DFT results

crystal  space group  system  theory  result
LuYO₃(111̄) slab  No. 5  outermost layer O, subsurface LuO, O and 2 Y and, on the other side, outermost layer LuO₃, subsurface Lu₂YO₃  r²SCAN  mean surface energy γ 1.40 J/m²; energy of occupied surface states above the valence band maximum 0.20 eV; surface LUMO depth below the bulk conduction band minimum 0.72 eV; average of the principal surface stresses (mean of both faces, tension positive) 0.4 N/m
FeNiRh₄Al₂(101) slab  No. 123  outermost layer half a plane of Rh, subsurface FeNi and, on the other side, outermost layer half a plane of Rh, subsurface 2 Al  r²SCAN  mean surface energy γ 2.63 J/m²; average of the principal surface stresses (mean of both faces, tension positive) 2.4 N/m
Ca₅MgZn₂(001) slab  No. 140  outermost layer Mg, subsurface 2 Ca and, on the other side, outermost layer 2 Ca, subsurface CaZn₂  r²SCAN  mean surface energy γ 0.57 J/m²; average of the principal surface stresses (mean of both faces, tension positive) 0.1 N/m
CuTi2O5  C2/c  (510) surface, ending in 3 O (out of Ti2O4) over 2 Cu, O, Ti2O2 (out of Ti2O4) and Ti2O4 and, on the other side, ending in 2 O (out of Ti2O4) over O, Ti2O (out of Ti2O4) and Ti2O4  r²SCAN  mean surface energy γ 0.96 J/m²; surface LUMO depth below the bulk conduction band minimum 0.42 eV; average of the principal surface stresses (mean of both faces, tension positive) 1.5 N/m
MgZn₂Te₃(101) slab  No. 9  outermost layer MgZn₂Te₃, subsurface MgZn₂Te₃  r2SCAN+rVV10  mean surface energy γ 0.44 J/m²; average of the principal surface stresses (mean of both faces, tension positive) 0.3 N/m
Sc₂ZrZnN(001) slab  No. 123  outermost layer ZrZn, subsurface Sc₂N and, on the other side, outermost layer Sc₂N, subsurface ZrZn  r²SCAN  mean surface energy γ 1.67 J/m²; average of the principal surface stresses (mean of both faces, tension positive) 1.8 N/m
YPt₅Al₂(103) slab  No. 139  outermost layer Pt, subsurface Al and, on the other side, outermost layer Pt, subsurface Pt and Al  r²SCAN  mean surface energy γ 1.95 J/m²; average of the principal surface stresses (mean of both faces, tension positive) 1.8 N/m
La₂Au₄Zn₃Al(001) slab  No. 115  outermost layer La, subsurface Au and, on the other side, outermost layer Zn, subsurface 2 Au  r²SCAN  mean surface energy γ 1.12 J/m²; average of the principal surface stresses (mean of both faces, tension positive) 1.2 N/m
Mg2Ni3Rh  R-3m  (10-11) surface, ending in Ni over Mg and, on the other side, ending in Mg over Ni2Rh  r²SCAN  mean surface energy γ 1.83 J/m²; average of the principal surface stresses (mean of both faces, tension positive) 1.5 N/m
Ta₃Mo₅(011) slab  No. 71  outermost layer Ta, subsurface Mo, Mo, Ta, Mo and Ta and, on the other side, outermost layer Mo, subsurface Mo, Ta, Mo and Ta  r²SCAN  mean surface energy γ 3.28 J/m²; average of the principal surface stresses (mean of both faces, tension positive) 2.7 N/m
TmNi₂Al₃(112̄0) slab  No. 191  outermost layer Tm₃Ni₂Al, subsurface 2 Al and, on the other side, outermost layer 2 Al, subsurface Al  r²SCAN  mean surface energy γ 1.82 J/m²; average of the principal surface stresses (mean of both faces, tension positive) 1.1 N/m
CaWB₃(100) slab  No. 11  outermost layer half a plane of B, subsurface Ca and, on the other side, outermost layer half a plane of B, subsurface B  r²SCAN  mean surface energy γ 1.90 J/m²; average of the principal surface stresses (mean of both faces, tension positive) 2.1 N/m
Sr₈Mn₂FeN₈(100) slab  No. 12  outermost layer Sr, subsurface N and Sr and, on the other side, outermost layer SrN, subsurface Fe  r²SCAN  mean surface energy γ 0.96 J/m²; average of the principal surface stresses (mean of both faces, tension positive) 0.6 N/m
MgZr2Ag  P4mm  (100) surface, ending in MgZr over ZrAg and, on the other side, ending in ZrAg over MgZr  r²SCAN  mean surface energy γ 1.59 J/m²; average of the principal surface stresses (mean of both faces, tension positive) 2.1 N/m
CaLa₅Y₆(110) slab  No. 12  outermost layer Ca, subsurface Y and, on the other side, outermost layer Y, subsurface La, Y and La  r²SCAN  mean surface energy γ 0.93 J/m²; average of the principal surface stresses (mean of both faces, tension positive) 0.8 N/m
Bi3S4  C2/m  (001) surface, ending in half a plane of Bi over S  r2SCAN+rVV10  mean surface energy γ 0.32 J/m²; average of the principal surface stresses (mean of both faces, tension positive) 0.3 N/m